| Formula | Symmetry | Case | Functional | Remark | Result |
|---|---|---|---|---|---|
| a-InGaZnO (In:Ga:Zn = 1:3:6) | - | defect-free, quenched sample 7 | HSE06 ΔSCF on r²SCAN geometries | such values missed their lab check; a learned potential made the glass | avg. O 1s − In 3d BE separation shift (sample minus In2O3 crystal) 0.30 eV; average O 1s − Ga 2p core-level binding energy difference minus that of crystalline β-Ga2O3 -0.15 eV; avg. O 1s − Zn 2p BE separation shift (sample minus ZnO crystal) -0.24 eV |
| reaction cyclo[CCHCHCHCH]* → cyclo[CCCHCHCH]* + H* on Al/Cu-terminated θ-CuAl2(101) | - | - | r²SCAN+rVV10//rev-vdW-DF2 | the same calculation in rev-vdW-DF2 missed its lab check | forward activation barrier from the adsorbed reactant 1.38 eV |
| TaN | P-62m, No. 189 | interstitial Cu (Cu(i)) diffusion | optB86b-vdW on r²SCAN geometries | not checked against measurements | energy barrier for migration parallel to [001] 2.20 eV; migration energy for three-dimensional diffusion 2.80 eV; energy of the true interstitial relative to the lowest-energy configuration, in which it occupies a host site 0.61 eV; E_m for the direct interstitial mechanism, solute never residing on a host site 1.59 eV |
| aqueous cleavage of the Si-O bond of SiF3-OSO2OH (a cluster model of SiO2 in sulfuric acid) by F⁻ | - | 3 further explicit waters, etchant at 1 mol/L, a second alternative to the lowest path found, associative path | LC-ωPBE-D3(BJ)/SMD//B3LYP-D4 | this method missed its lab check | ΔG‡ at 25 °C (maximum rise in G from the reactants or any prior minimum) 25.3 kJ/mol |
| hydroxylated α-Al2O3 (0001) facet with bridge-bonded OH at a surface concentration of 15.3/nm² | - | F atom (in a molecule with no bond to the surface; bonded to H; accepting 2 H bonds from O, donating an H bond to O) of intact adsorbed HF, coverage 0.73 per nm² | r²SCAN ΔSCF on r²SCAN+rVV10 geometries | its lab check passed, but had no case like this | E_B(F 1s) (adsorbate-free surface E_vac = 0, calibrated to one experimental line) 689.75 eV |
| a-InGaZnO (In:Ga:Zn = 2:3:1) | - | H atom (neighbours Ga at 1.67 Å (which has 4 O), In at 1.88 Å (4 O); nearest O at 2.36 and 2.43 Å) at interstitial H (charge -1; as H on metal; nearest metals Ga at 1.7 Å, In at 1.9 Å, Ga at 2.8 Å, Ga at 3.0 Å and Ga at 3.0 Å) | LAK on r²SCAN geometries | such values missed their lab check, which had only other elements; a learned potential made the glass; usually not the lowest form at this charge | C_Q(²H) 0.072 MHz; asymmetry parameter η of the electric field gradient tensor 0.33 |
| isolated slab with 8 metal-atom layers built from bulk ferroelectric Pca21 Hf0.5Zr0.5O2 in the (011) orientation | - | polar axis c, Hf and Zr in alternate planes, with 1 H2O taken up on each face and 1 × (H⁺ taken off on the positive face and H⁺ added on the negative face) per 37 Å² cell | one-shot HSE06 on r²SCAN+rVV10 orbitals and geometries | not checked against measurements; the bare film is only metastable; sensitive to the arrangement of H | ionization energy shift with respect to the bare film (referenced to the bulk band edge, average of both faces) 1.02 eV |
| h-BN | P63/mmc | Al on B's site next to Be on B's site, at the measured lattice, charge 0, spin 1/2, about C1 symmetry, nucleus: N with 3 B at 1.43 to 1.47 Å, 2.4 Å from the atom with the most spin | r²SCAN on HSE06 geometries | in a test radical the isotropic part was over 25% off the all-electron value | ¹⁴N isotropic hyperfine coupling constant 5.71 MHz; axial part b of the ¹⁴N hyperfine interaction (A∥ = a_iso + 2b) 2.76 MHz |